3C-silicon carbide, Fe_Si, 3C polytype, charge 0, spin 2, about C3v symmetry, nucleus: Fe with 4 C at 1.97 to 1.99 Å, part of the defect and with the most spin / HSE06 (remark: transition-metal guests' couplings missed their lab check; may be spin-contaminated; the orbital term is left out, and may be large) / principal value of A(⁵⁷Fe) closest to zero: -7.21 MHz / ⁵⁷Fe hyperfine principal value of intermediate magnitude: -7.21 MHz / ⁵⁷Fe HFC tensor eigenvalue of greatest magnitude: -14.5 MHz / ⁵⁷Fe Fermi contact hyperfine term due to core spin polarization: -28.9 MHz
HCOOH adsorbed on Mo(110) precovered with 7.1 CO per nm², 1.12 nm² cell / optB88-vdW//rev-vdW-DF2 (remark: the same calculation in rev-vdW-DF2 missed its lab check on clean surfaces) / adsorption energy E_ads (negative = bound): -1.56 eV / change in E_ads with respect to the pristine surface (positive = less strongly bound): 0.16 eV
gas-phase ligand exchange Cu(dmap)2 + AlH(CH3)2 → CuH(dmap) + Al(dmap)(CH3)2, dmap: 1-dimethylamino-2-propoxide / r2SCAN-D4//ωB97X-D3(BJ) (remark: not checked against measurements) / transition-state enthalpy at 298 K relative to the separated reactants, doublet path, step 2 of 2: -112.5 kJ mol⁻¹
amorphous 2:1:1 indium-gallium-zinc oxide, Zn atom (bonded to 4 O; 2.72 Å from the defect) at interstitial H (charge -1; as H on metal; nearest metals Ga at 1.6 Å, In at 2.6 Å, Ga at 2.7 Å, Zn at 2.7 Å and Ga at 2.8 Å) / HSE06 on r2SCAN geometries (remark: such values missed their lab check; a learned potential made the glass; usually not the lowest form at this charge) / C_Q (e²qQ/h) of ⁶⁷Zn: 29.7 MHz
magnesia, Ni_Mg, charge -1, spin 1/2, about D2h symmetry, nucleus: O with 5 Mg at 2.05 to 2.09 Å and 1 Ni at 2.15 Å, 2.15 Å from the atom with the most spin, mean of 2 alike / HSE06 / ¹⁷O Fermi contact term: -25.7 MHz / ¹⁷O dipolar hyperfine coupling T (A∥ = a_iso + 2T): -4.10 MHz / ¹⁷O CQ: -0.90 MHz / electric field gradient asymmetry parameter: 0.02 / atomic spin population (Voronoi partitioning): 0.019 electrons / integrated s spin density inside the atomic PAW sphere: 0.003 electrons
zinc(II) oxide, (Cu_Zn + Vac_Zn) complex, net spin moment: 3 μB for charge 0, 2 μB for charge -1 / DD-r2SCAN (remark: a lower electronic state was found; the carrier changes its orbital on the way; from an extrapolated curve; such barriers missed their lab check, and real ones can be far lower) / electron capture barrier Eb (classical, CCD, initial charge state q = 0): 0.26 eV / classical barrier for hole capture at charge state -1 (configuration-coordinate diagram): 0.08 eV
copper dialuminide (#140), randomly distributed Ar_Al substitutional defects, 4% of Al sites, equivalent to 2.9 per 100 total lattice sites / r2SCAN on PBEsol geometries (remark: many defects may have changed form on relaxing) / rough proportion of the projected density of states (PDOS) at the Fermi energy due to copper: 54 % / rough proportion of the projected density of states (PDOS) at the Fermi energy due to aluminum: 44 % / rough proportion of the projected density of states (PDOS) at the Fermi energy due to argon: 2 %
CaF2 (Fm-3m), Nb on Ca's site / r²SCAN / niobium Bader net charge at a total defect charge of +3: 3.21 e / niobium Bader net charge at a total defect charge of +2: 2.76 e / niobium Bader net charge at a total defect charge of +1: 2.24 e / niobium Bader net charge at a total defect charge of 0: 1.65 e / niobium Bader net charge at a total defect charge of -1: 1.09 e